Simulation summary

We ran GGA-PBEsol on diffusion of the pair of substitutional Cl and a vacancy on Ni sites along the Σ9 (221)[1-10] symmetric tilt grain boundary in CsCl-type NiAl (remark: not checked against measurements; the defect's lowest form includes an antisite, and might come apart) and found that its E_segr vs the same defect in bulk NiAl (<0 = bound) is -1.40 eV.